First-principles data

BiNbTe4 (space group Pmn21) was studied in PBE+D3(BJ), where its average DOS within approximately ±0.4 eV of the Fermi level equals 0.475 states/eV per atom.

Within AM05, ordered HgSe0.5S0.5 (space group No. 115) is found to have an incompressibility of 53 GPa.

Within PBEsol, Ge at the Al position (Ge_Al) in Al1 In2 N3 (space group No. 156) (1 in 4) is found to have a substitution energy of 2.76 eV.

A 2D slab of Mo1 S3 Se1 W1 (space group No. 8) (2 layers) was studied in LDA (remark: doubtful), where its ionisation energy equals 5.04 eV.

Within PBE, the (10-10) surface of FePd (space group R-3m) (5.5 Å film) is found to have a specific surface energy of 1.62 J/m2.

The (11-20) surface of ScInN2 (space group P3m1) (5.3 Å film) was studied in B3LYP+D3(BJ)-ATM, where its calculated direct band gap equals 2.402 eV.

Within PBE, ordered MgSe0.5Te0.5 (space group No. 187) (remark: doubtful) is found to have an εs of 19.4.

Within LDA, the Al1 Sb1 (110) surface (space group No. 63) (8.4 Å film) is found to have a work function of 4.96 eV. As measured, Al1 Sb1 (phase not stated) has a work function of 4.86 eV (single crystal, (110) face, n-type).